Computed values

[MVS] NbNiTa (010) surface (space group Fddd, #70), 6.3 Å thick layer: work function φ = 4.30 eV
[LDA] C2TaZr (010) surface (space group Pmmn, #59), 9.1 Å thick layer: electronic density of states near the Fermi level (within about 0.2 eV) = 0.204 states/eV per atom
[r2SCAN] Ba2ThAg2Se5 (space group C2/m), (100) surface, 19.0 Å film: ionization potential (IP) = 4.38 eV
[rev-vdW-DF2] Ga2Mg6N (111) surface (space group Fm-3m, #225), 5.0 Å thick layer (remark: doubtful: it includes the strain energy of another functional's geometry): surface energy σ = 0.70 J/m²